DFT results

ordered Mg0.25Cd0.5Zn0.25Te (R3m), -2.25% (0001) biaxial strain, out-of-plane dimension fixed; PBEsol; calculated band gap Eg: 0.90 eV
SrNi2Sb2 (I4/mmm); r²SCAN; calculated band gap Eg: 0.00 eV
CH8N4O4S (P-1); HSE06+D3(BJ); calculated band gap Eg: 7.02 eV
Ga3B3As4Sb2 (P3m1); HSEsol; calculated band gap Eg: 0.56 eV
CsCl-type BaS; DD-r²SCANH; calculated band gap Eg: 2.82 eV; vs lab value: BaS (rock salt, Fm-3m): band gap = 3.78 eV (indirect)
Cs3SF (Pm-3m); HSE06; calculated band gap Eg: 2.93 eV
chalcopyrite AlAgSe2, -1.6% [110] uniaxial strain; r²SCAN0; calculated band gap Eg: 3.29 eV; vs lab value: unstrained AlAgSe2 (chalcopyrite, I-42d): band gap = 2.55 eV
WSb2 (I4/mcm); rev-vdW-DF2; calculated band gap Eg: 0.00 eV
orthorhombic perovskite ZnGeO3; HSE06; calculated band gap Eg: 3.91 eV
PtHfGe (Pnma); HSE12s; calculated band gap Eg: 0.00 eV
Al2Ba2O5 (P4/mmm); r²SCAN; calculated band gap Eg: 1.52 eV
AuAgTa6 (Pm-3); MS2; calculated band gap Eg: 0.00 eV
Ga5CrY (P4/mmm), spins antiparallel between neighbouring (100) planes; PBEsol; calculated band gap Eg: 0.00 eV
Zn5FeY (P4/mmm); HSE06 (remark: not the ground state); calculated band gap Eg: 0.00 eV
NiCo3Ta2Si6 (R3m); vdW-DF-C09; calculated band gap Eg: 0.00 eV
GaCo3Ru2 (Cmmm); PBEsol; calculated band gap Eg: 0.00 eV
Ta4Hf (Fmmm); PBEsol; calculated band gap Eg: 0.00 eV
Cr2La3N6 (I4/mmm), spins antiparallel between neighbouring (100) planes; AM05; calculated band gap Eg: 0.00 eV
Sr2Au2Bi (Cmmm); HSEsol; calculated band gap Eg: 0.00 eV
WGe2 (I4/mmm), under biaxial strain of -1.2% in the (110) plane; HSE12s; calculated band gap Eg: 0.00 eV
Zr2Mn2CGe2 (I4/mmm); HSEsol; calculated band gap Eg: 0.00 eV
InAu6Sb (Pmm2), +3% strain along the [100] axis, no transverse cell relaxation; HSE06; calculated band gap Eg: 0.00 eV
Mg3Pd4Ga2 (P-3m1), +2.4% biaxial strain in the (0001) plane; HSE12; calculated band gap Eg: 0.00 eV
TiReSe4 (Cmmm); r²SCAN; calculated band gap Eg: 0.00 eV